Compound & Symmetry & Case & Theory & Remark & Result \\
\hline
CaTe3O8 & C2/c & (100) surface & DFT (r2SCAN) & - & E$_{ads}$(H$_2$O) on a metal or metalloid ion -0.81 eV; E$_{ads}$(NH$_3$) on a metal or metalloid ion -0.75 eV; cation-site adsorption energy of H$_2$O relative to that of NH$_3$ -0.06 eV \\
TiV2O4 & Fd-3m & (100) surface, on: cation & r2SCAN+U & with the H2O split & E$_{ads}$(H$_2$O) on a metal or metalloid ion -1.60 eV; cation-site adsorption energy of CO relative to that of H$_2$O 0.29 eV \\
monoclinic Mn$_3$Ca$_2$O$_8$(31-1) slab & C2/m & - & r2SCAN+U & with the H2O split & E$_{ads}$(H$_2$O) on a metal or metalloid ion -1.34 eV; cation-site adsorption energy of H$_2$O relative to that of NH$_3$ -0.10 eV \\
trigonal CoBaO$_2$(01-12) slab & P3$_1$21 & - & r2SCAN+U & with the H2O split & E$_{ads}$(H$_2$O) on a metal or metalloid ion -2.20 eV \\